DFT results

compound	symmetry	case	method	theoretical band gap [eV]
scheelite ZrGeO4	-	-1.2% biaxial strain in the (110) plane	HSE06@PBE	6.00
NaBiSn2O6	P4mm	on the lattice of NaBiTi2O6	HSE06	3.33